formula & space group & method & remark & lattice contribution to the linear electro-optic coefficient r41 [pm/V] & lattice contribution to the linear electro-optic coefficient r63 [pm/V] \\
\hline
stannite copper zinc germanium sulfide & I-42m & r2SCAN meta-GGA & signs depend on the cell's orientation & 0.73 & 0.03 \\